With r²SCAN+rVV10, we obtain for wurtzite Al<sub>0.67</sub>Sc<sub>0.33</sub>N with 8.33% La on the cation sublattice ((0001) film at 0% biaxial strain, one quasi-random Al28Sc16La4N48 cell, single domain) (remark: not checked against measurements) a 33 component of the piezoelectric stress tensor e of 2.40 C m⁻², a 31 component of the piezoelectric stress tensor e of -0.63 C m⁻², a 15 component of the piezoelectric stress tensor e of -0.43 C m⁻² and an effective piezoelectric stress coefficient e<sub>31</sub>,f of a clamped film of -1.99 C m⁻².
With r²SCAN+rVV10, we obtain for wurtzite-type AlN substituted with beryllium on 12.5% of the cation sites and compensating nitrogen vacancies on 4.17% of the nitrogen sites (stress-free, one quasi-random Al42Be6N46 cell, single domain) (remark: not checked against measurements) a 33 component of the piezoelectric stress tensor e of 1.44 C m⁻², a 31 component of the piezoelectric stress tensor e of -0.56 C m⁻², a 15 component of the piezoelectric stress tensor e of -0.27 C m⁻² and an effective piezoelectric stress coefficient e<sub>31</sub>,f of a clamped film of -0.99 C m⁻².